DFT results

Compound; System; Theory; Remark; Quadrupole coupling C_Q of ¹¹⁵In [MHz]; Field-gradient asymmetry η
amorphous InGaZnO4 of low density (4.75 g/cm³); "In atom (with a share of the trapped electrons; neighbours O at 2.13, 2.15, 2.25 and 2.33 Å; nearest metal In at 2.96 Å; 1.65 Å from the defect) at an O vacancy (charge 0; the missing O was bonded to 3 In; nearest metals In at 1.7 Å, In at 1.9 Å, In at 2.0 Å, Zn at 3.1 Å and Zn at 3.4 Å)"; r2SCAN meta-GGA; "such values missed their lab check, which had only other elements; a learned potential made the glass"; -199; 0.89